Computed values

With RPBE//r2SCAN+rVV10, we obtain for the reaction HCl(g) → HCl(surface, split or whole) on initially clean, siloxane-capped alpha-quartz SiO<sub>2</sub>(0001) after adsorption of 3.5 × 10¹⁴ HCl molecules/cm² (1.44 nm² supercell) (remark: not checked against measurements; a rebuilt layer, which a real surface needn't reach) a mean reaction energy (from 2.8 per nm² up to this coverage) of -0.35 eV.
Calculations on a Si dopant on a Hf site neighboring a Ta dopant on a Hf site (Si<sub>Hf</sub>–Ta<sub>Hf</sub>) in polar orthorhombic HfO<sub>2</sub> in No. 29 (charge -2, spin 1/2, about C1 symmetry, nucleus: O with 1 Ta at 1.99 Å and 2 Hf at 2.05 to 2.15 Å, 1.99 Å from the atom with the most spin) with hybrid DFT (HSE06) (remark: the electron may be partly the host's own) yield a principal ¹⁷O hyperfine value (smallest in size) of -2.53 MHz, a principal ¹⁷O hyperfine value (middle in size) of 4.45 MHz, a principal ¹⁷O hyperfine value (largest in size) of 7.07 MHz and a core-polarization part of the isotropic ¹⁷O hyperfine coupling of 0.16 MHz.